monoclinic La4SiTeSe2 (P2/m, No. 10) by r²SCAN+rVV10 -> R(450 nm) 27 %, R(550 nm) 25 %, R(633 nm) 27 %, R(650 nm) 28 %